{"compound": "bare Cu(111)", "system": "reaction Ru(tmm)(CO)3 → Ru(tmm)(CO)2* + CO* (Ru(tmm)(CO)3 = tricarbonyl(trimethylenemethane)ruthenium) at a full inhibitor layer of benzenethiol (bound by PhSH → C6H5S* + ½ H2; 5.4 per nm²), 1.48 nm² cell, gas at 10 Pa", "method": "transition-state theory on r²SCAN+rVV10", "remark": "not checked against measurements; a surface atom is drawn up, over an unknown barrier; from a constrained structure, not a true saddle; with estimated vibrations", "Arrhenius activation energy of the reaction from the adsorbed state at 250 °C [eV]": 3.13, "log10 of the prefactor of the reaction from the adsorbed state in s⁻¹ at 250 °C": 13.0, "log10 of the rate constant from the adsorbed state in s⁻¹ at 250 °C": -17.1, "log10 γ (γ = reaction probability per collision) at 250 °C": -32.0}
{"compound": "amorphous SiN:H network in which H makes up 20% of the atoms (Si44N62H26 cell)", "system": "one triplet O2 molecule", "method": "r²SCAN+rVV10", "remark": "not checked against measurements; the glass is a bond-switching model; the search can miss sites where the gas takes an electron or reacts", "solution energy E_sol at the lowest-energy site (gas-phase reference, negative = bound, median over 5 simulation cells) [eV]": -0.07, "zero-point-corrected solution energy at the lowest-energy site (gas-phase reference, negative when bound, median over 5 cells) [eV]": -0.03}
{"compound": "tetragonal (P42/nmc) phase of Hf0.5Zr0.5O2 doped with Ga on 12.5% of cation sites, with 3.12% of the O sites vacant for charge compensation", "system": "coherent with the (111) plane of the polar phase at 0% biaxial strain, in its own most stable orientation, one SQS supercell (Hf14Zr14Ga4O62)", "method": "DFT (PBEsol)", "remark": "the same calculation in r2SCAN+rVV10 missed its lab check; the tetragonal cell is distorted, and is tetragonal only on average; linear only in small fields", "orientationally averaged static dielectric constant, clamped cell": 29.2, "clamped static out-of-plane κ for a fourfold axis about 55° to the film normal": 28.0, "lowest principal static dielectric constant at constant strain": 23.0, "intermediate principal value of the clamped static dielectric tensor": 31.4, "largest principal static dielectric constant at fixed strain": 33.2}
{"compound": "uptake of one C2H2O4 molecule by [Si(C2HO4)(OH)3(H2O)](aq) to produce [Si(C2O4)2(H2O)2](aq) with loss of 2 H2O", "system": "ligand, in any protonation state: oxalate", "method": "ωB97M-V/SMD//B3LYP-D4 with 12 explicit outer waters plus a DLPNO-CCSD(T) correction found without them", "remark": "not checked against measurements, and ωB97M-V/SMD's mean absolute error on binding constants is 1.8 log units", "log_10 K (25 °C)": 8.8}